Simulation summary

1. Cd2Mg3S3Se2 (Imm2), under biaxial strain of -1.6% in the (010) plane: optB88-vdW theoretical bandgap 1.9 eV